Calculated properties

Compound  System  Method  Remark  Migration activation energy of Cu monovacancies along [1̄01] [eV]  Migration activation energy of Cu monovacancies along [12̄1] [eV]
Cu self-diffusion along the coincidence interface of Cu(111) with Al-terminated α-Al2O3(0001)  13:4 coincidence cell, rotation angle 13.9°, Al₂O₃ strained by -4.2% and -4.2%  r2SCAN meta-GGA  this method missed its lab check; an idealized interface; the cell's two interfaces act on each other across the thin layer  1.14  1.14